Computed values

1. the reaction CH2CHCCH* → CHCHCCH* + H* on Ru(10-15): r2SCAN+rVV10//rev-vdW-DF2 (remark: the same calculation in rev-vdW-DF2 missed its lab check) activation barrier from the adsorbed reactant 0.50 eV, energy of the transition state relative to the gas-phase reactant -4.10 eV
2. bare Al(111), C atom (bonded to 3 H and C) of intact adsorbed EtSH, coverage 0.91 per nm²: RPBE ΔSCF on r2SCAN+rVV10 geometries (remark: its lab check passed, but had no case like this; the hole is probably overscreened in this small cell) core-level C 1s binding energy (from the Fermi level, calibrated to one measured line) 285.72 eV
3. α-quartz SiO2 [No. 154], Ge incorporated on the Si sublattice paired with As incorporated on the Si sublattice (Ge_Si–As_Si), charge 0, spin 1/2, about C1 symmetry, nucleus: O with 1 Si at 1.63 Å and 1 As at 1.73 Å, 1.73 Å from the atom with the most spin: r2SCAN on HSE06 geometries (remark: this charge is never the stable one) quadrupole coupling eQVzz/h of ¹⁷O -7.59 MHz, net spin on the atom (in its Voronoi cell) 0.028 electrons
4. amorphous InGaZnO4 with a low mass density of 5.24 g cm⁻³, In atom (with a share of the trapped electrons; neighbours O at 2.14, 2.18, 2.22 and 2.47 Å; nearest metal In at 2.93 Å; 1.75 Å from the defect) at an O vacancy (charge 0; the missing O was bonded to 2 In and 1 Zn; nearest metals In at 1.6 Å, In at 1.7 Å, Zn at 2.2 Å, Ga at 3.2 Å and Zn at 3.3 Å): LAK ΔSCF on r2SCAN geometries (remark: not checked against measurements; a learned potential made the glass) core-level In 3d binding-energy shift (relative to its element's mean in the defect-free film) -0.27 eV
5. interstitial H near the interface of Al2O3 on As-terminated In0.5Ga0.5As(001), 0.3 Å into the amorphous Al2O3 from interface 2, the lower As-terminated (001) face of In0.5Ga0.5As against Al2O3, bonded to 1 O at charge +1, bonded to 2 Al at charge -1, Fermi level at the VBM of In0.5Ga0.5As, against H2 molecules: HSE06 hybrid DFT (remark: one site in one model; its depth differs with its charge; not checked against measurements) formation energy (charge -1) 1.18 eV
6. clean (110) facet of W, (cyclopentadienyl)tris(dimethylamido)hafnium adsorbed on a full inhibitor layer of acetylacetone (enol) (bound by Hacac → C5H7O2* + ½ H2; 2.7 per nm²), 1.48 nm² supercell: r2SCAN+rVV10 shortest distance from the molecule's Hf to an inhibitor's H 3.14 Å, height of the precursor's Hf above the undisturbed layer's top heavy atom 3.6 Å, net Bader charge of the adsorbed molecule 0.01 e
7. otherwise hydrogen-covered germanium (001)-(2×1) surface, reaction B2H6(g) → BH3* + BH3(g) (dissociative adsorption; one BH3 stays on the Ge atom) at the two atoms of one dimer (bare Ge and bare Si), 2.56 nm² surface cell: RPBE//r2SCAN+rVV10 (remark: not checked against measurements) adsorption energy before reaction (negative if bound) 0.11 eV, reaction energy (from the separated reactants to the separated products) 0.63 eV
8. gas-phase reaction Ti(CH3CH(CH3)O)4 → Ti(CH3CH(CH3)O)3(CH3CHO) + CH3: a collision-limit estimate on r2SCAN-D4//PBE0-D3(BJ) with Lindemann falloff (remark: not checked against measurements) log10 of an upper bound on the rate constant in s⁻¹ (300 °C, in 100 Pa of N2) -7.7
9. Si40C44H60 model of a-SiC:H at 42 at% H, reaction Si-Si + HF → Si-F + H-Si of one molecule with one Si-Si bond, for cleavage of one 2.47 Å bond chosen for its low TS energy, with attack on Si bound to 3 C and 1 Si, the leaving-group Si joined to 3 C and 1 Si at 101°, 110° and 119° to the cleaved bond: rev-vdW-DF2 on r2SCAN+rVV10 geometries (remark: the same calculation in r2SCAN+rVV10 missed its lab check on reaction energies; the glass is a bond-switching model) reaction energy (from the free gas and the empty glass, negative if favourable) -0.86 eV
10. neutral H atom interacting with a neutral Os atom in vacuum, head-on approach along the lowest potential curve found, at the stated c.m. energy: scalar-relativistic CCSD(T) (remark: not checked against measurements; lacks spin-orbit coupling, which matters here) distance of closest approach (at 1 eV) 1.142 Å, distance of closest approach (at 3 eV) 1.074 Å, distance of closest approach (at 10 eV) 0.933 Å, distance of closest approach (at 30 eV) 0.754 Å, distance of closest approach (at 100 eV) 0.544 Å
11. SiH2Br2* → SiHBr2* + H* on the Si-terminated (10-11) surface of hexagonal MoSi2: harmonic transition-state theory on RPBE//rev-vdW-DF2 (remark: the saddle is mainly another motion than the bond's breaking; further bonds break past the saddle; the reactant is unbound in this method, so this means little) log10 of the forward rate constant in s⁻¹ (200 °C) 8.6, log10 of the forward rate constant in s⁻¹ (300 °C) 9.2, log10 of the forward rate constant in s⁻¹ (400 °C) 9.6
12. the reaction HF* → F* + H* on Mo(110) precovered with 11.6 C per nm², 1.12 nm² cell: harmonic transition-state theory on RPBE//rev-vdW-DF2 (remark: the surface itself rearranges; the layer rearranges into a lower form than its reference; the layer has a lower arrangement that the search missed; counts from the reactant's rearranged layer; the search may have missed a lower arrangement of the layer; may include a further rebuilding of the surface) log10 of the backward rate constant in s⁻¹ (300 °C, per site at unit coverages) -6.1
13. gaseous RuH(PF3)3, name: hydridotris(trifluorophosphine)ruthenium: ωB97X-D3(BJ) Hirshfeld charge on the Ru atom 0.09 e, Hirshfeld charge on the H atom -0.10 e, least positive Hirshfeld charge on one trifluorophosphine ligand -0.01 e, most positive Hirshfeld charge on one trifluorophosphine ligand 0.01 e, Hirshfeld spin population on the Ru atom 0.70, Hirshfeld spin population on the H atom 0.00
14. bilayer of H-MoSTe (S-Mo-Te from the bottom) on WSe2 with its upper layer shifted 5/6 of the cell's long diagonal from AbA AbA stacking, sites lettered from the bottom, anions in capitals, strained to a common lattice, AbA BcB is at 1/3: r2SCAN+rVV10 (remark: not checked against measurements) energy relative to AbA BcB stacking 53.80 meV per unit cell, interlayer spacing between the facing atomic planes 3.505 Å, electrostatic potential step (vacuum above minus below) 1440.0 mV
15. single Cu adatom on the Cu_0.75Sb_0.25 surface alloy on Cu(100) (alloyed in the top layer only): transition-state theory on RPBE with r2SCAN+rVV10's prefactor (remark: not checked against measurements; the adatom is metastable, as it's lower once it enters or rearranges the surface; the added element's arrangement is assumed; the prefactor is assumed, and may be tenfold off) rate per path of exchange with a surface atom (25 °C) 6e+09 s⁻¹, rate per path of exchange with a surface atom (100 °C) 2.2e+10 s⁻¹, rate per path of exchange with a surface atom (250 °C) 9.5e+10 s⁻¹
16. O-bound (ethylcyclopentadienyl)ruthenium fragment from the reaction of (EtCp)2Ru with surface O-H (byproduct EtCpH) on amorphous TiO2 having 4.1 OH per nm², reaction Ru(EtCp)* + H2 → RuH* + EtCpH, supercell area 1.46 nm², p_gas = 10 Pa: transition-state theory on rev-vdW-DF2//r2SCAN+rVV10 (remark: not checked against measurements; a lower path may exist; includes a rearrangement of the surface; one patch of a glass that a learned potential made; other bonds change too; the adsorbed molecule has a nearly broken bond; the saddle may be that of another motion; with estimated vibrations) log10 of the net rate per site in s⁻¹, ignoring competing reactions (150 °C) -41.3, log10 of the net rate per site in s⁻¹, ignoring competing reactions (250 °C) -32.9, log10 of the net rate per site in s⁻¹, ignoring competing reactions (350 °C) -27.2, log10 of the net rate per site in s⁻¹, ignoring competing reactions (450 °C) -23.1
17. HfO2:(Sc,Ta) in the polar Pca2₁ phase, on 3.12% and 3.12% of cation sites respectively, at zero stress, single quasirandom Hf30ScTaO64 supercell without domain walls, tensor axes: 1 long axis, 3 along P (P = 0 in fluorite): HSE06 hybrid DFT (remark: not checked against measurements) piezoelectric constant e33 -1.30 C/m², piezoelectric constant e31 -1.96 C/m², piezoelectric constant e32 -1.43 C/m², piezoelectric constant e15 -0.33 C/m², piezoelectric constant e24 0.54 C/m²
18. aluminum-doped HfO2, antipolar orthorhombic phase (Pbca), 12.5% of cation sites doped, 3.12% of oxygen sites vacant as compensation, stress-free, Hf28Al4O62 SQS supercell, one configuration: HSE06 on r2SCAN+rVV10 geometries (remark: not checked against measurements; a more distorted form of the stress-free polar phase is lower) energy relative to the polar Pca21 phase 12.9 meV per formula unit
19. substitutional Ta on the Ti site at the (101)-oriented head-to-tail 90° domain wall of tetragonal PbTiO3, +1 charge state, defect on the (0.5, 0.5, 0.5) site of the nonpolar parent phase's unit cell, one defect for every 89 Å² of wall: PBEsol on r2SCAN+rVV10 geometries (remark: not checked against measurements; a lower bound) barrier for the same area of wall without the defect 0.047 eV
20. ScAl7N8 [Cm], Fe on Sc's site, an ordered alloy: DD-RSH-CAM (remark: less sure for a partly filled d or f shell; this method missed its lab check) transition level above valence band (+1/0) 0.79 eV, transition level below conduction band (+1/0) 5.22 eV, transition level above valence band (0/-1) 4.39 eV, transition level below conduction band (0/-1) 1.62 eV
21. amorphous Al2O3 surface with an OH density of 7.2 nm⁻², reaction O-[C10H23Si]* + MoCl5 → O-MoCl4* + [C10H23Si]Cl at a full inhibitor layer of (dimethylamino)dimethyl(octyl)silane (bound by SiMe2(nOct)(NMe2) + H* → SiC10H23* + C2H7N; 2.7 per nm²), less one molecule per cell,, 1.11 nm² supercell: optB88-vdW//r2SCAN+rVV10 (remark: not checked against measurements; energies may be too low, as the slab itself rearranged; one patch of a glass that a learned potential made; the separated products may be too high; the slab has a lower form) reaction energy (from the separated reactants to the separated products) -0.06 eV
22. diamond (C), Cl at an interstitial site (Cl_i), q = -1, defect density 1×10²⁰ cm⁻³, without phonon-carrier scattering: r2SCAN + T-matrix and Boltzmann transport (remark: this method missed its lab check on dopants that give free carriers) lattice thermal conductivity at 300 K (free paths limited by boundaries to 20 nm) 58.0 W/(m K), lattice thermal conductivity at 300 K (free paths limited by boundaries to 100 nm) 143 W/(m K), lattice thermal conductivity at 300 K (free paths limited by boundaries to 1000 nm) 270 W/(m K)
23. amorphous sp² network of BN, one HCl molecule, lowest-energy interstitial site of one cell, centre 2.8 Å from the nearest pristine host atom, shortest contact with the host H···N 2.34 Å: PBE0-D3(BJ) on r2SCAN+rVV10 geometries (remark: not checked against measurements; the glass is a bond-switching model; for the intact gas, which may also react with the glass) solution energy (from the free gas, negative if bound) -0.17 eV
24. homogeneous gas-phase protolytic reaction between In(CH3)3 and N2H4 producing In(NH2NH)(CH3)2 and CH4: r2SCAN-D4//ωB97X-D3(BJ) (remark: the same calculation in ωB97M-V missed its lab check on activation energies) activation enthalpy at 298 K (from separated reactants, singlet path) 46.9 kJ/mol